Calculated properties

HSE06+D3 run on C4H20Cl6Ir2O6 [P-1], +3% uniaxial strain along [100], other dimensions held finished: calculated minimum direct band gap = 3.790 eV, E_strained − E_unstrained = 0.479 meV atom⁻¹, tension-positive uniaxial stress = 0.708 GPa
PBEsol run on Ba2SrScO6 [Fm-3m], at 2 GPa finished: calculated energy band gap = 0.00 eV